Task: estimate the EAM (force field) result for tetragonal Pd$_2$Ag (I4/mmm, No. 139).
Answer: incompressibility 153 GPa

Task: estimate the PET-OMat-S (machine-learned potential) result for tetragonal Y$_2$CuAl (P4/mmm, No. 123).
Answer: incompressibility 64 GPa

Task: estimate the PBEsol result for rhombohedral PtCuSn$_6$ (R-3, No. 148) (using the PtAgSn$_6$ cell parameters).
Answer: incompressibility 54 GPa

Q: What does HSE03 give for A15 V$_3$Au (Pm-3n, No. 223)?
A: The incompressibility is 214 GPa.

Q: What does MACE-MPA-0+D3(BJ) (machine-learned potential) give for tetragonal Na$_2$H$_4$InO$_4$Cl (P4/nmm, No. 129)?
A: The incompressibility is 29 GPa.

Q: What does PET-MAD-S 1.6 (machine-learned potential) give for TaW2Ru (Fm-3m)?
A: The incompressibility is 245 GPa.

Task: estimate the MACE-MPA-0 (machine-learned potential) result for tetragonal Fe$_6$Co$_2$PdNi (P4mm, No. 99).
Answer: incompressibility 187 GPa

Q: What does PET-MAD-S 1.6 (machine-learned potential) give for rhombohedral HfSi$_6$C$_3$Ge$_4$ (R3m, No. 160)?
A: The incompressibility is 109 GPa.

Q: What does PBEsol give for monoclinic RbCN (external pressure of 0.5 GPa)?
A: The incompressibility is 16 GPa.

Q: What does MACE-MPA-0 (machine-learned potential) give for tetragonal YTaN$_2$O (P4mm, No. 99) (external pressure of 10 GPa)?
A: The incompressibility is 155 GPa.

Task: estimate the SevenNet-l3i5 (machine-learned potential) result for tetragonal CuScTe$_2$ (I-42d, No. 122).
Answer: incompressibility 37 GPa

Task: estimate the r2SCAN result for K2AgAuSe2 (C2/m) (on the lattice of K2AgAuS2).
Answer: incompressibility 30 GPa

Task: estimate the HSE06 result for LiMgPtPb (F-43m).
Answer: incompressibility 79 GPa

Task: estimate the SevenNet-0 (machine-learned potential) result for trigonal CuPbF$_6$ (P-31c, No. 163).
Answer: incompressibility 24 GPa

Q: What does PBEsol give for Eu3Mg4Y (P4/mmm)?
A: The incompressibility is 29 GPa.

Task: estimate the r2SCAN result for tetragonal Ti$_2$FeCo$_9$ (P4/mmm, No. 123) (remark: doubtful).
Answer: incompressibility 198 GPa